amorphous Al2O3 surface with an OH density of 7.2 nm⁻², reaction [C5H7O2]* + WCl5 → Cl* + [C5H7O2]WCl4 at a full inhibitor layer of acetylacetone (enol) (bound by Hacac + OH* → C5H7O2* + H2O; 3.6 per nm²), 1.11 nm² supercell, gas pressure 10 Pa by transition-state theory on rev-vdW-DF2//r²SCAN+rVV10 (remark: not checked against measurements; from a constrained structure, not a true saddle; one patch of a glass that a learned potential made; the slab has a lower form; the true top may be higher; with estimated vibrations) -> log10 of the rate constant of the reaction from the adsorbed state in s⁻¹ (400 °C) -11.5
normal In-O bond near the amorphous SiO2/amorphous InGaZnO4 interface (model 2), 0.4 Å into the amorphous SiO2 from interface 1, total charge 0, reaction: In-O + H2O → In-OH + H-O by DFT-r2SCAN (remark: one path at one site in one model; the bonds that change differ from those named; an end point may not be fully relaxed; the path dips below its end; the start differs between HSE06 and r2SCAN; not checked against measurements) -> reaction energy (final less initial state) 1.34 eV